DFT results

At the r²SCAN level, Ti2AlN MAX phase(10-11) surface (alternative termination) shows a surface energy of 2.1 J/m2.

At the r²SCAN level, the (100) surface of Ru3GaGe2 (P4/mmm) shows a surface energy of 1.9 J/m2.

According to r²SCAN, the (211) surface of Al2VO4 (P4122) (remark: may be polar) has a surface energy of 2.0 J/m2.

According to r²SCAN, Rb2Se2O7(001) surface (P1) has a surface energy of 0.2 J/m2.

At the r²SCAN level, a (110) slab of Al2O3 (aluminum oxide) (Cmc21) shows a surface energy of 1.2 J/m2. In experiments on Al2O3 (phase not stated), the mean surface energy is 0.905 J/m² (polycrystal).

According to r²SCAN, the (110) surface of La2HfO5 (Pnma) has a surface energy of 1.0 J/m2.

At the r²SCAN level, Ca5Nb3O12(100) surface (P21/c) shows a surface energy of 1.2 J/m2.

According to r²SCAN+rVV10, Cr2Se2S(210) surface (Pbcn) has a surface energy of 1.0 J/m2.

According to r²SCAN, the (02-21) surface of Ga3VO7 (R3m) (remark: may be polar) has a surface energy of 1.2 J/m2.

At the r²SCAN level, CaPtW3O12(01-15) surface (R-3) (remark: perhaps lowered by a distortion) shows a surface energy of 0.6 J/m2.

According to r²SCAN+rVV10, the (113) surface of MgHgGe (Pnma) (remark: perhaps lowered by a distortion) has a surface energy of 0.6 J/m2.

At the r²SCAN level, the (0001) surface of ZnWN2 (P63mc) shows a surface energy of 2.0 J/m2.

According to r²SCAN, Cs4Sb2IBrCl10(112) surface (Cmmm) has a surface energy of 0.1 J/m2.

According to r²SCAN, Co2SbTe(10-10) surface (P-6m2) has a surface energy of 0.8 J/m2.

According to r²SCAN+rVV10, elpasolite Cs2KEuF6(110) surface has a surface energy of 0.4 J/m2.

According to r²SCAN, Pt2Al3Si(102) surface (P4/nmm) has a surface energy of 1.2 J/m2.

According to r²SCAN, Ag2HgZnCl4(310) surface (I-42m) has a surface energy of 0.0 J/m2.

At the r²SCAN+rVV10 level, AgMn2AlTe4(103) surface (P-4m2) (remark: may be polar) shows a surface energy of 0.5 J/m2.

According to r²SCAN, rhombohedral perovskite BiAlO3(0001) surface has a surface energy of 1.1 J/m2.

According to r²SCAN, chalcopyrite copper gallium selenide(110) surface has a surface energy of 0.4 J/m2.

According to r²SCAN+U, the (310) surface of SrMn3O4 (Cc) (remark: perhaps lowered by a distortion) has a surface energy of 0.8 J/m2.

At the r²SCAN+rVV10 level, Mo2OBr2Cl4(001) surface (P-1) shows a surface energy of 0.1 J/m2.

According to r²SCAN, NiAl2GeO6(10-14) surface (R3) (remark: may be polar) has a surface energy of 1.9 J/m2.

According to r²SCAN+rVV10, CsCuTe3(001) surface (C2/c) has a surface energy of 0.3 J/m2.

According to r²SCAN+rVV10, Pb2HfO4(010) surface (Pbam) has a surface energy of 0.6 J/m2.

At the r²SCAN level, MgSi(012) surface (P21/m) shows a surface energy of 0.7 J/m2.

At the r²SCAN level, FeRu(10-10) surface (P63/mmc) shows a surface energy of 2.5 J/m2.

At the r²SCAN level, MnFe2(105) surface (I4/mmm) shows a surface energy of 2.3 J/m2.

At the r²SCAN level, GaAsSe(101) surface (Pnma) shows a surface energy of 0.4 J/m2.

At the r²SCAN level, the (011) surface of Ni12Ga7GeAs4 (Pm) (no spin) shows a surface energy of 1.5 J/m2.

At the r²SCAN level, the (212) surface of RbLi(NO3)2 (P-421m) (remark: perhaps lowered by a distortion) shows a surface energy of 0.1 J/m2.

At the r²SCAN+rVV10 level, ZnSn3Sb2(012) surface (Pmma) shows a surface energy of 0.7 J/m2.